Calculated properties

| formula | symmetry | system | method | result |
|---|---|---|---|---|
| TiPt2SSe5 | #156 | (0001) biaxial strain, ε = +3% | v2-sregTM | DOS near EF (about ±0.2 eV) 0.239 states/eV per atom |
| ordered Cd0.2Zn0.8S0.2Se0.8 | #119 | - | GW (G0W0 from HSE06) | computed direct gap Eg,dir 2.620 eV |
| hexagonal ditantalum nitride | #162 | uniaxial [1-100] strain of -2.4% | PBEsol | DOS near EF (about ±0.2 eV) 0.353 states/eV per atom; σ_uniaxial (tensile > 0) -8.630 GPa |
| Ag2HgSnS3Se | #1 | - | HSE06 | computed band gap 0.91 eV |
| Sr7In3O2 | #65 | [100] axis strained by +2%, remaining dimensions unchanged | PBEsol | DOS near EF (about ±0.4 eV) 0.488 states/eV per atom; strain energy per atom 1.974 meV/atom; σ_uniaxial (tensile > 0) 1.217 GPa |
| RhCo7 | #187 | (11-20) biaxial strain, ε = -2.4% | r2SCAN | DOS near EF (about ±0.2 eV) 0.733 states/eV per atom; spin polarisation in the vicinity of the Fermi level -61.72 %; maximum local spin moment 1.960 μB; strain energy per atom 10.06 meV/atom; mean in-plane stress σ∥ (positive = tensile) -3.821 GPa |
| MgSc3Pt2 | P4/mmm | - | r2SCAN | DOS near EF (about ±0.2 eV) 0.581 states/eV per atom |
| TiNiSi3 | #65 | cell parameters taken from ZrNiSi3 | HSE06 | computed band gap 0.00 eV |